Simulation summary

DFT-r2SCAN gives Fr<sub>2</sub>HfTe<sub>3</sub>O<sub>12</sub> in R-3m, No. 166 an O 2p electron count per atom (filled states) of 5.0 and an occupied O 2p band centre relative to the VBM of -2.19 eV.